compound; system; method; remark; work function with the adsorbate [eV]
bare Pd(111); reacted H2O2 (split into 2 × OH (on Pd)), coverage 0.95 per nm²; r2SCAN on r2SCAN+rVV10 geometries; other products may be lower; 5.35
bare Ta(110) slab; reacted SiH2I2 (split into SiH (on Ta), H (on Ta) and 2 × I (on Ta)), θ = 0.81 nm⁻²; r2SCAN on r2SCAN+rVV10 geometries; other products may be lower; 4.37
bare W(110) slab; intact adsorbed ZrCp(NMe2)3, θ = 0.88 nm⁻²; r2SCAN on r2SCAN+rVV10 geometries; partly dissociated, with a bond stretched by over 18%; 3.18
bare (010) surface of NiSi (space group Pnma, b < a and b < c); intact adsorbed HI, θ = 0.89 nm⁻²; r2SCAN on r2SCAN+rVV10 geometries; "the thin slab distorts; the surface is metastable, as it has a lower form; at best metastable, as a reacted form is lower"; 4.21